{"compound": "GaAlN2", "space_group": "P3m1", "system": "(11-20) surface, 6.3 Å film", "method": "DFT (PBE)", "CBM depth below vacuum [eV]": 3.67}
{"compound": "TaNbS3Se", "space_group": "P3m1", "system": "neutral C(i) defect, relative to the pure elements, supercell of 24 atoms", "method": "optB88-vdW", "remark": "doubtful: it includes the strain energy of another functional's geometry", "E_f [eV]": 3.31}
{"compound": "SiO2", "space_group": "I41/amd", "system": "Ag(Si) defect, 1 of 10 replaced", "method": "DFT (PBEsol)", "net spin magnetisation per cell [Bohr magnetons]": 1, "maximum local spin moment [Bohr magnetons]": 0.379}
{"compound": "Ga3Al2As3P2", "space_group": "Cm", "method": "DFT-LDA", "ρ_calc [g/cm³]": 4.297, "mean nearest-neighbor separation [angstrom]": 2.372, "cell parameter a [angstrom]": 12.99, "unit-cell edge length b [angstrom]": 3.917, "cell length c [angstrom]": 9.595, "β (conventional cell) [degrees]": 119.5}